DFT results

DFT-r2SCAN gives tetragonal SrCuSeF (No. 129) a net magnetic moment μ of 0.00 μB per atom.
r2SCAN+rVV10 predicts that K2Sn2Se5 (C2/c) has a net magnetic moment μ of 0.00 μB per atom.
DFT-r2SCAN gives CdAl2O(BO3)2 (R32) a net magnetic moment μ of 0.00 μB per atom.
DFT-r2SCAN gives CaZn2Ge2 (I4/mmm) a net magnetic moment μ of 0.00 μB per atom.
DFT-r2SCAN gives tetragonal Ni₅Pt₂ (No. 123) a net magnetic moment μ of 0.70 μB per atom.
HSE06+D3 predicts that CsPrZnTe3 (Cmcm) (remark: 4f moments left out) has a net magnetic moment μ of 0.00 μB per atom.
DFT-r2SCAN predicts that tetragonal MgTi₂O₄ (No. 92) has a net magnetic moment μ of 0.00 μB per atom.
DFT-PBEsol gives YRhGa (Pnma) a net magnetic moment μ of 0.00 μB per atom.
r2SCANh predicts that tetragonal Sr₂NiWO₆ has a net magnetic moment μ of 0.00 μB per atom.
r2SCAN+rVV10 gives monoclinic Hg₂Cd₂ZnTe₅ (No. 5) a net magnetic moment μ of 0.00 μB per atom.
DFT-r2SCAN gives rhombohedral CuTaO₃ (No. 167) a net magnetic moment μ of 0.00 μB per atom.
DFT-r2SCAN gives cubic Mn₂Fe₂₁B₆ (No. 225) (remark: the magnetic order is undecided) a net magnetic moment μ of 1.45 μB per atom.
DFT-r2SCAN gives cubic HfMn (No. 227) a net magnetic moment μ of 0.01 μB per atom.
DFT-r2SCAN predicts that tetragonal FeNiPt₂ (No. 123) has a net magnetic moment μ of 1.29 μB per atom.
DFT-r2SCAN gives tetragonal MnCo₄Ga₅ (No. 123) a net magnetic moment μ of 0.00 μB per atom.
r2SCAN+rVV10 predicts that orthorhombic Sb₂SeS₂ (No. 62) has a net magnetic moment μ of 0.00 μB per atom.